{"formula": "Sr2PdGa7", "sg": "P-4m2", "xc": "DFT-r2SCAN", "real dielectric function ε_1(633 nm)": 1.4, "imaginary dielectric function ε_2(633 nm)": 26}
{"formula": "YRuCu", "sg": "Imma", "xc": "DFT-r2SCAN", "real dielectric function ε_1(633 nm)": -2.9, "imaginary dielectric function ε_2(633 nm)": 27}
{"formula": "CaLaCu2", "sg": "Fm-3m", "xc": "DFT-r2SCAN", "real dielectric function ε_1(633 nm)": 0.60, "imaginary dielectric function ε_2(633 nm)": 7.6}
{"formula": "MgRuB", "sg": "Cmcm", "xc": "DFT-r2SCAN", "real dielectric function ε_1(633 nm)": 5.9, "imaginary dielectric function ε_2(633 nm)": 8.5}
{"formula": "Bi4Se2S", "sg": "R-3m", "xc": "r²SCAN+rVV10", "real dielectric function ε_1(633 nm)": 15, "imaginary dielectric function ε_2(633 nm)": 16}
{"formula": "chromium nitride", "sg": "I41md", "xc": "DFT-r2SCAN", "real dielectric function ε_1(633 nm)": 8.5, "imaginary dielectric function ε_2(633 nm)": 20}
{"formula": "Ti5NbC3", "sg": "C2/m", "xc": "DFT-r2SCAN", "real dielectric function ε_1(633 nm)": 6.0, "imaginary dielectric function ε_2(633 nm)": 15}
{"formula": "Sr3Zn4Ga2", "sg": "C2/m", "xc": "DFT-r2SCAN", "real dielectric function ε_1(633 nm)": -10, "imaginary dielectric function ε_2(633 nm)": 8.2}
{"formula": "RhPd2Bi", "sg": "P4/mmm", "xc": "DFT-r2SCAN", "real dielectric function ε_1(633 nm)": 3.6, "imaginary dielectric function ε_2(633 nm)": 34}
{"formula": "La3Mg2Pd4", "sg": "C2/m", "xc": "DFT-r2SCAN", "real dielectric function ε_1(633 nm)": -3.7, "imaginary dielectric function ε_2(633 nm)": 12}
{"formula": "EuZn2Sb2", "sg": "P-3m1", "xc": "r²SCAN+rVV10", "real dielectric function ε_1(633 nm)": 19, "imaginary dielectric function ε_2(633 nm)": 11}
{"formula": "MoCr", "sg": "Pm-3m", "xc": "DFT-r2SCAN", "real dielectric function ε_1(633 nm)": 4.8, "imaginary dielectric function ε_2(633 nm)": 36}